Calculated properties

| Crystal | Space group | Case | Theory | Remark | Result | lab value |
|---|---|---|---|---|---|---|
| tetragonal RuNbN | P4/nmm | - | AM05 | - | density of states within about 0.4 eV of the Fermi level 0.715 states/eV per atom | - |
| monoclinic NiPtS4 | P2/m | ultrathin sheet, thickness 1 layer | rev-vdW-DF2 | - | ionization energy 6.3 eV | - |
| Cu5AlP | P4/mmm | neutral Cu vacancy (12-fold site), 28-atom cell, from the pure elements | r2SCAN meta-GGA | - | formation energy 0.8 eV | - |
| monoclinic NiCs2P2S6 | P2_1/c | Va_P[0], 44-atom simulation cell, with respect to the elemental phases | r2SCAN meta-GGA | - | formation energy 3.0 eV | - |
| monoclinic Hf5YN6 | C2/m | Va_Hf[0] (site 2 of 3), supercell of 36 atoms | HSE06 hybrid DFT | - | density of states within about 0.4 eV of the Fermi level 0.188 states/eV per atom | - |
| tetragonal La4Cd3Ge | P4/mmm | - | r2SCAN meta-GGA | - | lattice constant a 3.953 Å; lattice constant c 15.01 Å; density 6.837 g/cm³; mean distance to the nearest neighbour 3.293 Å; mean distance from Cd to its 8 nearest neighbours 3.428 Å | - |
| rhombohedral Ge2SiN4 | R3m | - | r²SCAN+D3(BJ) | - | theoretical band gap 2.5 eV | - |
| Sc3TlB | Pm-3m | neutral Tl-on-Sc antisite, 35-atom cell | r2SCAN meta-GGA | - | mean outward shift of the defect site's first shell of neighbours 0.025 Å; largest shift of a host atom 0.165 Å | - |
| hexagonal ordered W0.25Mo0.75Se2 | P-6m2 | P_Se (site 3 of 4), P doping level: 12.5% | DD-r²SCANH | - | theoretical gap between filled and empty levels 0.000 eV | - |
| CrAu8 | I4/mmm | - | PET-OMat-S (machine-learned potential) | - | elastic constant C44 27.49 GPa; Poisson's ratio (Hill average) 0.428; longitudinal speed of sound in a polycrystal 2.976 km/s; transverse speed of sound in a polycrystal 1.056 km/s; elastic Debye temperature 137.3 K | - |
| AlCu2Mn Heusler alloy | - | (110) facet, 6.2 Å thick film | HSE06 hybrid DFT | - | magnetic moment 1.1 μB per atom | - |
| hexagonal Ti3Hf3Ge2Si | P-62m | - | r²SCAN+SOC | - | volume 17 Å³ per atom | - |
| Y2NiAs2 | P63/mmc | (11-20) surface, 4.0 Å film | HSE06 hybrid DFT | - | theoretical smallest direct gap 1.250 eV | - |
| tetragonal Ga4Ag2VZr | P4mm | - | BEEF-vdW | - | magnetic moment 0.2 μB per atom | - |
| rhombohedral Fe3CrTa2 | R-3m | - | mBEEF | doubtful | magnetic moment 0.5 μB per atom | - |
| tetragonal GaIr2Ca2Si | P4mm | O_i[0], supercell of 24 atoms | HSE12+SOC | - | density of states within about 0.4 eV of the Fermi level 0.288 states/eV per atom | - |
| cubic platinum digermanide | Fm-3m | (311) facet, 9.0 Å thick film | HSE06 hybrid DFT | - | theoretical band gap 0.0 eV | bulk PtGe2 (Pnnm): band gap = 0 eV (metallic, no gap) |
| BaCaAu2Bi2 | C2/m | - | SevenNet-0 (machine-learned potential) | - | volume 30 Å³ per atom | - |
| tetragonal AgEuSeF | P4/nmm | - | r2SCAN meta-GGA | doubtful: it includes the strain energy of another functional's geometry | formation energy -2.2 eV per atom | - |
| trigonal Os6WCr | P-3m1 | - | PBEsol+DMFT | - | largest lasting moment of a d shell in the paramagnet 0.195 μB; largest instantaneous moment of a d shell 1.981 μB; mass enhancement of the quasiparticles 1.050 | - |
| ZrTaSn2S8 | P2/m | - | HSE06+D3(BJ) | - | density of states within about 0.4 eV of the Fermi level 0.182 states/eV per atom | - |
| monoclinic ReMoTaSe6 | Cm | ultrathin sheet, thickness 1 layer | BEEF-vdW | - | ionization energy 5.4 eV | - |
| rhombohedral InZnAsSe | R3m | (11-20) facet, 8.3 Å thick film | DFT (PBEsol) | - | ionization energy 5.3 eV | - |
| orthorhombic Sr3SiCl2 | Immm | (010) facet, 13.2 Å thick film | r2SCAN meta-GGA | - | surface energy 0.2 J/m² | - |